First-principles data

Crystal & Symmetry & Case & Functional & Remark & Result \\
\hline
wurtzite gallium nitride & P6$_3$mc, #186 & gallium-site vacancy paired with germanium on the gallium site, charge -1, spin 1/2, about Cs symmetry, nucleus: N with 4 Ga at 1.94 to 1.97 Å, 2.97 Å from the atom with the most spin & r²SCAN on HSE06 geometries & in a test radical the isotropic part was over 25% off the all-electron value & a$_{iso}$(¹⁴N) 5.12 MHz; dipolar hyperfine coupling T of ¹⁴N (A∥ = A$_{iso}$ + 2T) 2.35 MHz \\
β-silicon nitride & P6$_3$/m, #176 & nitrogen-site vacancy paired with aluminum on the silicon site, charge -1, spin 1/2, on the N site with 3 Si at a mean 1.73 Å, about Cs symmetry, nucleus: N with 2 Si at 1.70 Å and 1 Al at 1.89 Å, 2.98 Å from the atom with the most spin & DD-PBE0 on HSE06 geometries & - & a$_{iso}$(¹⁴N) 10.8 MHz; dipolar hyperfine coupling T of ¹⁴N (A∥ = A$_{iso}$ + 2T) 1.25 MHz; ¹⁴N quadrupole coupling constant e²qQ/h -2.02 MHz; atomic spin population (Voronoi partitioning) 0.028 electrons \\
sinoite (disilicon dinitride oxide) & - & phosphorus on the silicon site, charge 0, spin 1/2, about C1 symmetry, nucleus: N with 2 Si at 1.71 Å and 1 P at 1.81 Å, 1.81 Å from the atom with the most spin & DD-PBE0 on HSE06 geometries & this charge is never the stable one & a$_{iso}$(¹⁴N) 81.4 MHz; dipolar hyperfine coupling T of ¹⁴N (A∥ = A$_{iso}$ + 2T) 10.1 MHz; ¹⁴N quadrupole coupling constant e²qQ/h -2.57 MHz; atomic spin population (Voronoi partitioning) 0.211 electrons \\
2H-aluminum nitride & - & aluminum self-interstitial, charge 0, spin 1/2, about Cs symmetry, nucleus: N with 5 Al at 1.94 to 2.12 Å, 3.82 Å from the atom with the most spin, mean of 2 alike & hybrid DFT (HSE06) & - & a$_{iso}$(¹⁴N) 17.3 MHz; dipolar hyperfine coupling T of ¹⁴N (A∥ = A$_{iso}$ + 2T) 0.94 MHz; ¹⁴N quadrupole coupling constant e²qQ/h -0.35 MHz; EFG asymmetry parameter η 0.66; atomic spin population (Voronoi partitioning) 0.028 electrons; net s-electron spin within the atom's projector augmented-wave sphere 0.005 electrons \\